Computed values

Task: estimate the r²SCAN result for V_O near the interfaces of a HfO2/SiO2 bilayer on Si(001) (2.7 Å into the amorphous SiO2 from interface 2, the first interface of SiO2 with HfO2, at a site bonded to 2 Si) (remark: one site in one model; shallow levels aren't counted).
Answer: single stable charge state over the full range of EF in the Si gap 0.00 e